Relaxed structures from a DFT study of ZrCl4 adsorbed on InP(100)-(2×2), ending in P dimers with one H each

They can include metastable forms and reference structures, such as a clean host or a free molecule. Learned potentials proposed many of the starting structures, and made any amorphous part.

A slab (Cl4H8In32P40Zr), relaxed in r2SCAN+rVV10 with the first 36 atoms held:
85
Lattice="11.7716 0 0 0 11.7716 0 0 0 35" pbc="T T F"
H 9.888 3.954 5
H 4.827 4.875 5
H 4.002 9.84 5
H 10.713 10.761 5
P 0.841 0.858 5.992
P 7.988 2.084 5.992
P 6.727 6.744 5.992
P 2.102 7.97 5.992
P 9.548 3.659 6.342
P 5.167 5.169 6.342
P 3.662 9.545 6.342
P 11.052 11.055 6.342
In 8.865 0.208 7.516
In 11.735 2.735 7.516
In 6.096 2.969 7.502
In 8.619 5.86 7.502
In 2.979 6.093 7.516
In 5.849 8.621 7.516
In 0.21 8.854 7.502
In 2.733 11.746 7.502
P 4.414 1.472 8.81
P 10.3 7.357 8.81
P 1.472 4.414 8.851
P 7.357 10.3 8.851
P 7.357 4.414 9.139
P 1.472 10.3 9.139
P 10.3 1.472 9.177
P 4.414 7.357 9.177
In 0 0 10.48
In 5.886 0 10.48
In 2.943 2.943 10.48
In 8.829 2.943 10.48
In 0 5.886 10.48
In 5.886 5.886 10.48
In 2.943 8.829 10.48
In 8.829 8.829 10.48
P 10.248 4.478 11.944
P 1.413 7.404 11.947
P 10.348 10.239 11.945
P 4.362 10.369 11.949
P 1.541 1.416 11.963
P 7.285 1.527 11.954
P 4.472 4.341 11.952
P 7.426 7.302 11.958
In 0.001 2.955 13.259
In 2.928 5.853 13.254
In 5.895 8.847 13.251
In 8.817 11.761 13.254
In 2.976 0.007 13.597
In 5.864 2.928 13.597
In 8.852 5.883 13.583
In 11.756 8.821 13.558
P 10.27 1.491 14.639
P 4.401 7.364 14.622
P 1.453 4.417 14.669
P 7.353 10.304 14.667
P 7.371 4.397 15.142
P 10.333 7.343 15.128
P 1.463 10.296 15.121
P 4.421 1.469 15.194
In 11.709 0.257 16.324
In 5.752 6.04 16.308
In 2.953 8.548 16.343
In 8.703 8.929 16.319
In 8.895 2.698 16.423
In 2.679 3.003 16.374
In 0.216 5.8 16.413
In 6.152 11.712 16.398
P 3.619 5.165 17.546
P 5.081 9.569 17.542
P 9.579 11.053 17.544
P 11.066 3.627 17.573
P 6.709 8.055 17.687
P 8.004 0.818 17.937
P 0.851 2.057 17.892
P 2.071 6.732 17.91
Cl 9.31 6.548 18.581
H 10.752 3.944 18.913
H 3.987 4.858 18.874
H 4.821 9.796 18.914
H 9.918 10.689 18.869
Cl 6.824 4.233 19.433
Zr 7.192 6.541 19.855
Cl 4.972 7.184 20.425
Cl 8.218 7.084 21.884

A slab (Cl4H8In32P40Zr), relaxed in r2SCAN+rVV10 with the first 36 atoms held:
85
Lattice="11.7716 0 0 0 11.7716 0 0 0 35" pbc="T T F"
H 9.888 3.954 5
H 4.827 4.875 5
H 4.002 9.84 5
H 10.713 10.761 5
P 0.841 0.858 5.992
P 7.988 2.084 5.992
P 6.727 6.744 5.992
P 2.102 7.97 5.992
P 9.548 3.659 6.342
P 5.167 5.169 6.342
P 3.662 9.545 6.342
P 11.052 11.055 6.342
In 8.865 0.208 7.516
In 11.735 2.735 7.516
In 6.096 2.969 7.502
In 8.619 5.86 7.502
In 2.979 6.093 7.516
In 5.849 8.621 7.516
In 0.21 8.854 7.502
In 2.733 11.746 7.502
P 4.414 1.472 8.81
P 10.3 7.357 8.81
P 1.472 4.414 8.851
P 7.357 10.3 8.851
P 7.357 4.414 9.139
P 1.472 10.3 9.139
P 10.3 1.472 9.177
P 4.414 7.357 9.177
In 0 0 10.48
In 5.886 0 10.48
In 2.943 2.943 10.48
In 8.829 2.943 10.48
In 0 5.886 10.48
In 5.886 5.886 10.48
In 2.943 8.829 10.48
In 8.829 8.829 10.48
P 7.293 1.515 11.948
P 4.459 4.351 11.945
P 10.253 4.482 11.944
P 4.361 10.37 11.949
P 1.542 1.419 11.963
P 7.429 7.306 11.958
P 1.398 7.414 11.953
P 10.356 10.228 11.953
In 5.894 8.847 13.25
In 0.015 2.97 13.262
In 2.921 5.867 13.252
In 8.831 11.757 13.255
In 2.967 0 13.598
In 5.858 2.925 13.559
In 8.864 5.894 13.582
In 11.751 8.818 13.596
P 10.294 1.489 14.625
P 4.407 7.359 14.615
P 1.45 4.444 14.687
P 7.346 10.314 14.669
P 7.37 4.381 15.077
P 1.47 10.295 15.145
P 4.417 1.481 15.172
P 10.315 7.342 15.189
In 11.706 0.263 16.34
In 5.776 6.005 16.275
In 8.671 8.958 16.343
In 8.913 2.727 16.377
In 2.681 3.002 16.366
In 3.003 8.563 16.354
In 6.167 11.765 16.384
In 0.244 5.824 16.463
P 3.67 5.146 17.544
P 5.128 9.624 17.538
P 9.558 11.099 17.549
P 11.07 3.641 17.573
P 6.631 7.987 17.674
P 8.003 0.888 17.915
P 0.859 2.075 17.896
P 2.145 6.733 17.934
Cl 8.075 5.346 18.584
H 10.72 3.927 18.911
H 4.071 4.843 18.867
H 4.868 9.845 18.91
H 9.891 10.753 18.877
Cl 10.427 7.801 19.428
Zr 8.11 7.473 19.846
Cl 7.518 9.713 20.399
Cl 7.511 6.469 21.87

A slab (Cl4H8In32P40Zr), relaxed in r2SCAN+rVV10 with the first 36 atoms held:
85
Lattice="11.7716 0 0 0 11.7716 0 0 0 35" pbc="T T F"
H 9.888 3.954 5
H 4.827 4.875 5
H 4.002 9.84 5
H 10.713 10.761 5
P 0.841 0.858 5.992
P 7.988 2.084 5.992
P 6.727 6.744 5.992
P 2.102 7.97 5.992
P 9.548 3.659 6.342
P 5.167 5.169 6.342
P 3.662 9.545 6.342
P 11.052 11.055 6.342
In 8.865 0.208 7.516
In 11.735 2.735 7.516
In 6.096 2.969 7.502
In 8.619 5.86 7.502
In 2.979 6.093 7.516
In 5.849 8.621 7.516
In 0.21 8.854 7.502
In 2.733 11.746 7.502
P 4.414 1.472 8.81
P 10.3 7.357 8.81
P 1.472 4.414 8.851
P 7.357 10.3 8.851
P 7.357 4.414 9.139
P 1.472 10.3 9.139
P 10.3 1.472 9.177
P 4.414 7.357 9.177
In 0 0 10.48
In 5.886 0 10.48
In 2.943 2.943 10.48
In 8.829 2.943 10.48
In 0 5.886 10.48
In 5.886 5.886 10.48
In 2.943 8.829 10.48
In 8.829 8.829 10.48
P 4.47 4.343 11.943
P 10.245 4.486 11.948
P 10.355 10.229 11.946
P 4.36 10.371 11.946
P 1.542 1.417 11.956
P 7.288 1.526 11.957
P 7.429 7.303 11.958
P 1.398 7.413 11.958
In 0.009 2.964 13.246
In 2.931 5.86 13.24
In 5.895 8.85 13.245
In 8.821 11.75 13.247
In 2.97 0.008 13.59
In 5.858 2.937 13.589
In 8.857 5.894 13.595
In 11.743 8.824 13.595
P 10.306 1.467 14.612
P 4.415 7.349 14.603
P 1.475 4.411 14.664
P 7.353 10.305 14.663
P 7.357 4.414 15.133
P 1.471 10.303 15.134
P 4.412 1.476 15.176
P 10.3 7.36 15.189
In 11.708 0.256 16.347
In 8.903 2.694 16.331
In 5.812 6.133 16.336
In 3.005 8.568 16.321
In 2.692 3.005 16.388
In 0.258 5.822 16.378
In 8.576 8.903 16.379
In 6.14 11.727 16.381
P 11.044 3.661 17.524
P 3.667 5.171 17.532
P 5.167 9.533 17.492
P 9.559 11.061 17.532
P 8.006 0.859 17.885
P 0.829 2.097 17.898
P 2.115 6.743 17.89
P 6.715 7.975 17.882
H 4.763 9.798 18.828
H 10.691 3.974 18.859
H 4.016 4.861 18.869
H 9.894 10.747 18.871
Cl 4.435 1.357 19.113
Cl 6.813 10.546 20.892
Zr 4.799 11.701 20.943
Cl 3.012 10.226 21.115
Cl 4.803 1.261 22.84
